| formula | space group | system | theory | remark | E_surf [J/m2] |
|---|---|---|---|---|---|
| Pd4W | I4/m, tetragonal | (001) facet, slab thickness = 3.8 Å | DFT-LDA | doubtful: it includes the strain energy of another functional's geometry | 2.45 |
| ordered Rb0.5K0.5C | Pnma, orthorhombic | (010) facet, slab thickness = 14.3 Å | SCAN+rVV10 | doubtful: it includes the strain energy of another functional's geometry | 0.33 |
| FePt5 | P4/mmm | (110) surface, 3.9 Å film | PET-OMat-S (machine-learned potential) | - | 1.95 |
| Ag7Cu2 | P-3m1, trigonal | (10-11) facet, slab thickness = 9.7 Å | SevenNet-l3i5 (machine-learned potential) | - | 0.84 |
| ordered Cd0.2Zn0.8Te | Cm, monoclinic | (010) facet, slab thickness = 8.7 Å | r2SCAN+D4 | - | 0.38 |
| Ca2MnN3 | P-1, triclinic | (001) facet, slab thickness = 17.3 Å | BEEF-vdW | doubtful: it includes the strain energy of another functional's geometry | 0.99 |
| AgS2Y | P2/m, monoclinic | (100) facet, slab thickness = 19.4 Å | DFT (r2SCAN) | - | 0.40 |
| Cu2Nb | I4/mmm, tetragonal | (100) facet, slab thickness = 5.4 Å | DFT (r2SCAN) | - | 2.33 |
| ordered Hg0.5Zn0.5Se | Cm, monoclinic | (010) facet, slab thickness = 10.3 Å | SG4 | doubtful: it includes the strain energy of another functional's geometry | 0.23 |
| IrRhTa | P6_3/mmc, hexagonal | (10-10) facet, slab thickness = 11.4 Å | hybrid DFT (HSE06) | doubtful: it includes the strain energy of another functional's geometry | 2.56 |
| ScTiGe4 | Amm2 | (010) surface, 3.7 Å film | DFT (r2SCAN) | - | 1.31 |
| CdGa2GeO6 | C2/c, monoclinic | (001) facet, slab thickness = 5.2 Å | MACE-MPA-0+D3(BJ) (machine-learned potential) | - | 1.00 |
| K2NiF6 (dipotassium hexafluoronickelate) | Fm-3m, cubic | (110) facet, slab thickness = 8.6 Å | MACE-MPA-0 (machine-learned potential) | - | 0.32 |
| MgAlB4 | P6/mmm | (11-20) surface, 9.1 Å film | DFT (PBEsol) | - | 2.69 |
| AsCdInS | R3m, rhombohedral | (11-20) facet, slab thickness = 6.3 Å | DFT-LDA | doubtful: it includes the strain energy of another functional's geometry | 0.58 |
| Br6CrCs2Li | P-3m1, trigonal | (11-20) facet, slab thickness = 11.2 Å | DFT (PBEsol) | - | 0.16 |